Simulation summary

IrCo2Mn3Si6 in C2/m by DFT (r2SCAN) → heat of formation -0.32 eV atom⁻¹
Cu2AgCo9 in P-1, P-1 chemical order, 67% hetero-pairs by DFT (PBEsol) → heat of formation 0.21 eV atom⁻¹
BeAu2SiTe4 in I-42m by AM05 → heat of formation -0.02 eV atom⁻¹
Ba2KCsSb2 in P-6m2 by hybrid DFT (HSE06) (remark: doubtful: it includes the strain energy of another functional's geometry) → heat of formation -0.90 eV atom⁻¹
Ta2Nb4As3N3 in Cm by DFT (PBEsol) → heat of formation -0.71 eV atom⁻¹
Pb4CaTe2Se3 in Cm by hybrid DFT (HSE06) → heat of formation -0.83 eV atom⁻¹
AsInPbCl6 in P312 by SevenNet-0 (machine-learned potential) → heat of formation -0.95 eV atom⁻¹
Cd6S5Se in C222 by DFT (PBEsol) → heat of formation -0.63 eV atom⁻¹
AgBaSb in P-6m2 by vdW-DF3-opt2 → heat of formation -0.80 eV atom⁻¹
Fe2P2O7 (iron(II) diphosphate) in P2_1/c by DFT (r2SCAN) (remark: doubtful: it includes the strain energy of another functional's geometry) → heat of formation -2.10 eV atom⁻¹
Au3AgIn3Bi2 in C2221 by OFR2 (remark: doubtful: it includes the strain energy of another functional's geometry) → heat of formation -0.10 eV atom⁻¹
NbVO4 in I-4m2 by DFT (r2SCAN) → heat of formation -2.81 eV atom⁻¹
WK4O5 in I4 by DFT (PBEsol) → heat of formation -1.98 eV atom⁻¹
FeIr6Cu in P4/mmm by PET-OMat-S (machine-learned potential) → heat of formation 0.07 eV atom⁻¹
Sn3HfS8 in P3m1 by rev-vdW-DF2 → heat of formation -0.82 eV atom⁻¹
Ag2Al5 in C2/m by hybrid DFT (HSE06) (remark: doubtful: it includes the strain energy of another functional's geometry) → heat of formation -0.02 eV atom⁻¹
Bi2GeN in P6_3/mmc by vdW-DF2 (remark: doubtful: it includes the strain energy of another functional's geometry) → heat of formation 0.72 eV atom⁻¹
AgV5C2 in Immm by r²SCAN+SOC (remark: doubtful: it includes the strain energy of another functional's geometry) → heat of formation -0.28 eV atom⁻¹
SnCd4O5 in I4/mmm by DFT (r2SCAN) → heat of formation -1.16 eV atom⁻¹
MgMn2C in R3m by SevenNet-0 (machine-learned potential) → heat of formation 0.01 eV atom⁻¹
Mg4BeTe5 in I-4 by DFT (PBEsol) → heat of formation -0.71 eV atom⁻¹
SnIrZrLi in P-43m by DFT-LDA (remark: doubtful: it includes the strain energy of another functional's geometry) → heat of formation -0.53 eV atom⁻¹
Co2YCaSi in Imm2 by MS1 → heat of formation -0.19 eV atom⁻¹
V2CuSi in Ama2 by RPA@r²SCAN → heat of formation -0.10 eV atom⁻¹